First-principles data

monoclinic AgGaSeTe [Cc]
functional: MACE-MPA-0 (machine-learned potential)
volume: 28.7 Å³ per atom

orthorhombic Zr3TaNi2 [Fmm2]
functional: SevenNet-0 (machine-learned potential)
lowest optical phonon at the zone centre (negative if imaginary): 68.30 cm⁻¹

TlAsF6 [R-3], +3% biaxial strain in the (11-20) plane
functional: revTPSS
theoretical band gap: 5.18 eV

monoclinic K2CaZrS4 [P2/m]
functional: DFT-HSE06
lattice constant a: 6.937 Å
lattice constant b: 3.936 Å
lattice constant c: 7.616 Å
density: 2.821 g/cm³
mean distance to the nearest neighbour: 2.757 Å
β of the conventional cell: 107.1 °

monoclinic GaAlS2Se [Cm], under biaxial strain of +1% in the (100) plane
functional: PET-OMAD-S (machine-learned potential)
remark: without LO-TO splitting
highest zone-center phonon frequency: 480 cm⁻¹

orthorhombic Fe2Pd [Cmmm]
functional: DFT-PBEsol
bulk modulus: 192 GPa

BaAsH [P21/m]
functional: DFT-HSE06
theoretical smallest direct gap: 1.287 eV

monoclinic Ca6Al2O [C2/m]
functional: DFT-r2SCAN
density of states within about 0.2 eV of the Fermi level: 0.789 states/eV per atom

orthorhombic ordered Sn0.4Si0.1Ge0.5 [Imm2]
functional: DFT-r2SCAN
mean distance from Ge to its 4 nearest neighbours: 2.581 Å

tetragonal Hf5Pd3 [P4/mmm]
functional: vdW-DF-cx
density of states within about 0.2 eV of the Fermi level: 0.797 states/eV per atom

LaCu3Al2 [P6/mmm]
functional: DFT-PBEsol
remark: without LO-TO splitting
highest zone-center phonon frequency: 319 cm⁻¹

ZrTi2Al4 [I4/mmm]
functional: r2SCAN+rVV10
volume: 17.1 Å³ per atom

orthorhombic ordered Hf0.5Zr0.5O2 [Pmn2_1], ε_[100] = -3%, uniaxial
functional: DD-r2SCANH
theoretical band gap: 4.79 eV

rhombohedral Cs4ZnSb2 [R-3m]
functional: DFT-PBEsol
lowest optical phonon at the zone centre (negative if imaginary): 21.52 cm⁻¹

Ir4Sb4Se3S [R3], on the lattice of Ir4Bi4Se3S
functional: DFT-r2SCAN
remark: without LO-TO splitting
highest zone-center phonon frequency: 304 cm⁻¹

rhombohedral MgLu2HfO6 [R-3]
functional: DFT-r2SCAN
lowest optical phonon at the zone centre (negative if imaginary): 110.8 cm⁻¹
mean lattice thermal conductivity at 300 K: 7.274 W/(m K)
lattice thermal conductivity across the c axis at 300 K: 9.113 W/(m K)
lattice thermal conductivity along the c axis at 300 K: 3.597 W/(m K)
mean lattice thermal conductivity at 300 K with a single isotope of each element: 7.282 W/(m K)